At the r2SCAN+rVV10+SOC level, a sheet of PbAt2 (two layers, turned 180°, At over Pb) shows a valence band maximum below the vacuum level of 5.18 eV.

At the r2SCAN+D3(BJ) level, an atomically thin sheet of NbS<sub>2</sub>H (parallel-stacked bilayer, S on top of H) shows a valence band maximum below the vacuum level of 6.48 eV.

According to hybrid DFT (HSE06), an atomically thin sheet of chromium thiochloride (CrSCl) (parallel-stacked bilayer, Cl on top of Cl) (remark: doubtful) has a valence band maximum below the vacuum level of 7.88 eV.

At the r2SCAN+D3(BJ) level, an atomically thin sheet of germanium monophosphide (GeP) (bilayer, 0° twist, P over deeper-lying P) shows a valence band maximum below the vacuum level of 5.32 eV.

At the HSE12 level, an atomically thin sheet of LaFI<sub>2</sub> (parallel-stacked bilayer, I on top of La) shows a valence band maximum below the vacuum level of 7.37 eV.

At the rVV10 level, a sheet of BSe shows a valence band maximum below the vacuum level of 5.73 eV.

At the v2-sregTM level, an atomically thin sheet of Te<sub>2</sub>As<sub>2</sub>S (parallel-stacked bilayer, Te on top of Te) shows a valence band maximum below the vacuum level of 4.83 eV.

According to HSE06+D3, an atomically thin sheet of GaAlSeS (2L, θ = 180°, Se atop Se) (remark: doubtful) has a valence band maximum below the vacuum level of 5.50 eV.